Calculated properties

| Formula | Space group | System | Method | Formation energy with Fermi level in mid gap [eV] |
|---|---|---|---|---|
| CuAlTeSe | Cc | selenium vacancy (VSe), in the growth that favours it most | r2SCAN with HSE06 band edges | 2.46 |